formula & symmetry & case & method & substitution energy [eV] \\
\hline
Ba3Mg2As4 & C2/m & Sr substituting for Ba (6-fold site), 1 in 12 & DFT (r2SCAN) & 0.02 \\
HfTiSe$_{3}$Te & P2$_{1}$/m, #11 & Ti-site vanadium, 1 in 4 & r²SCAN+D3(BJ) & 1.61 \\